First-principles data

r²SCAN gives Al<sub>3</sub>AuY<sub>3</sub>Ge<sub>2</sub> [P-62m] an interband ε2 (0.5 eV) of 42, an interband ε2 (0.75 eV) of 22, an interband ε2 (1 eV) of 27, an interband ε2 (1.25 eV) of 35, an interband ε2 (1.5 eV) of 25 and an interband ε2 (2 eV) of 20. r²SCAN predicts that RhPd<sub>2</sub>Te<sub>4</sub> [C2/m] has an interband ε2 (0.5 eV) of 95, an interband ε2 (0.75 eV) of 64, an interband ε2 (1 eV) of 49, an interband ε2 (1.25 eV) of 33, an interband ε2 (1.5 eV) of 24 and an interband ε2 (2 eV) of 16. r2SCAN+rVV10 predicts that Rh<sub>2</sub>La<sub>4</sub>I [R-3m] has an interband ε2 (0.5 eV) of 34, an interband ε2 (0.75 eV) of 27, an interband ε2 (1 eV) of 28, an interband ε2 (1.25 eV) of 27, an interband ε2 (1.5 eV) of 16 and an interband ε2 (2 eV) of 10. r²SCAN gives Ba3Pt4Zn2In2 [P-3m1] an interband ε2 (3 eV) of 9.9 and an interband ε2 (5 eV) of 4.0.